Simulation summary

We ran r²SCAN on Ca12PdZn6 [Im-3] and found that its ε′(633 nm) is -10 and its imaginary part of the dielectric function at 633 nm is 7.8.

When C16H20Cl2FeMnN6O2 [P-1] is calculated with r2SCAN+rVV10, the shear modulus G is 8.4 GPa, the Young's modulus (Y) is 21.5 GPa, the Poisson's ratio is 0.27, the mass density is 1.83 g/cc, the bulk modulus under hydrostatic loading is 15.2 GPa and the A^U is 0.87.

We ran r2SCAN+rVV10 shifted to the HSE06 gap on K2PI5 [I4mm] and found that its refractive index at 589 nm (E ⊥ c) is 2.83 and its RI at 589 nm (along c) is 2.15.

We ran r2SCAN+rVV10 on Cs3Sn2I2Br5 [I4/mmm] and found that its distance to the convex hull is 0.0 meV per atom, its E_coh is 3.03 eV per atom, its mass density is 4.25 g/cc and its E_form (SOC) is -1.387 eV per atom.